First-principles data

According to HSE, Zr2CO (R-3m) (+1% uniaxial strain along [0001]) has a volume per atom of 13 Å3/atom.